Computed values

Calculations on interstitial C at the Si core of the 90° Shockley partial in SiC (space group F-43m) (Burgers vector 1/6⟨112⟩, line along ⟨110⟩, glide plane (111), core structure: glide set, with the double-period reconstruction, one defect per 12.3 Å of line) with HSE06 on r2SCAN geometries (remark: not checked against measurements) yield a transition level above the bulk valence band (+1/0, in the bulk) of 1.74 eV.